H-doped Σ13 (510)[001] symmetric tilt grain boundary of bcc W, solute in interstitial positions, 1.3 per nm² of boundary area / DFT-r2SCAN / shortest H-W distance: 1.94 Å / Bader charge of the H solute: -0.47 e / expansion normal to the boundary, relative to the clean one: 0.02 Å